{"formula": "α-cristobalite SiO2(101) with 4.9 single silanols per nm²", "case": "band of the bend of OH bonded to Ta (mixed with the motion of the slab's own bonds; the 2nd highest in wavenumber of 3 such; 3 modes per cell) at the reacting site before the step Ta-O-H* + HfCl4 → Ta-O-HfCl3* + HCl (earlier: TaCl5 binds at O-H and loses Cl as HCl, then H2O replaces the grafted group's Cl with OH, releasing HCl (four times)), 1.6 nm² cell", "xc": "rev-vdW-DF2", "remark": "such values missed their lab check in r2SCAN+rVV10; less sure, as it couples to atoms that were held", "intensity-weighted band centre (harmonic) [cm-1]": 714}